First-principles data

We ran HSE06 hybrid DFT on a free-standing 2D crystal of FeNiI4 (P21/m) (1-layer) and found that its largest single-site spin moment (m_max) is 3.598 Bohr magnetons.